Simulation summary

KIBr4 (No. 140)
functional: HSE06
computed energy band gap: 2.5 eV